## gaseous Hf(OMe)4(PMe3), name: tetramethoxo(trimethylphosphine)hafnium
r2SCAN-D4//ωB97X-D3(BJ) results
remark: not checked against measurements
vertical ionization energy: 7.76 eV
adiabatic ionization energy: 7.07 eV

## gaseous CoBr(CO)3, name: bromotricarbonylcobalt
CCSD(T)//ωB97X-D3(BJ) results
remark: not checked against measurements; a ground state's spin is unsure
vertical ionization energy: 8.90 eV
adiabatic ionization energy: 8.55 eV

## gaseous CrCp(NH2), name: amido(cyclopentadienyl)chromium
r2SCAN-D4//ωB97X-D3(BJ) results
remark: not checked against measurements
vertical ionization energy: 6.62 eV
adiabatic ionization energy: 6.37 eV
adiabatic electron affinity (EA_a): 0.32 eV
vertical electron detachment energy of the anion: 1.13 eV

## gaseous Sc(NH2)(OEt)2, name: amidodiethoxoscandium
r2SCAN-D4//ωB97X-D3(BJ) results
remark: not checked against measurements
vertical ionization energy: 8.29 eV
adiabatic ionization energy: 7.98 eV
adiabatic electron affinity (EA_a): 0.33 eV
vertical electron detachment energy of the anion: 0.48 eV

## gaseous ScCl2(NMe2), name: dichloro(dimethylamido)scandium
CCSD(T)//ωB97X-D3(BJ) results
remark: not checked against measurements
vertical ionization energy: 8.99 eV
adiabatic ionization energy: 8.35 eV
electron affinity (vertical): 0.81 eV
adiabatic electron affinity (EA_a): 1.02 eV
vertical electron detachment energy of the anion: 1.21 eV

## gaseous SeMe(NHtBu), name: (tert-butylamido)(methyl)selenium
CCSD(T)//ωB97X-D3(BJ) results
remark: not checked against measurements
vertical ionization energy: 8.26 eV

## gaseous NbF5(PH3), name: pentafluoro(phosphine)niobium
CCSD(T)//ωB97X-D3(BJ) results
remark: not checked against measurements
vertical ionization energy: 11.89 eV
electron affinity (vertical): 0.79 eV
adiabatic electron affinity (EA_a): 1.64 eV
vertical electron detachment energy of the anion: 2.31 eV

## gaseous PdCl2(cod), name: dichloro(1,5-cyclooctadiene)palladium
ωB97M-V//ωB97X-D3(BJ) results
remark: not checked against measurements
vertical ionization energy: 9.10 eV
adiabatic ionization energy: 8.59 eV
electron affinity (vertical): 1.27 eV
EA_ad (rearranged anion structure): 2.13 eV
VDE of the rearranged anion: 3.38 eV

## gaseous NbF5(OMe2), name: (dimethyl ether)pentafluoroniobium
r2SCAN-D4//ωB97X-D3(BJ) results
remark: not checked against measurements
vertical ionization energy: 11.26 eV
AIE (cation is a loosely bound fragment complex): 10.08 eV
electron affinity (vertical): 0.50 eV
adiabatic electron affinity (EA_a): 1.09 eV
vertical electron detachment energy of the anion: 1.73 eV

## gaseous Ge(Me-amd)2, name: bis(N,N'-dimethylacetamidinato)germanium
PBE0-D3(BJ)//ωB97X-D3(BJ) results
remark: not checked against measurements
vertical ionization energy: 6.93 eV
adiabatic ionization energy: 6.21 eV

## gaseous Se(NH2)(NEt2), name: amido(diethylamido)selenium
CCSD(T)//ωB97X-D3(BJ) results
remark: not checked against measurements
vertical ionization energy: 8.48 eV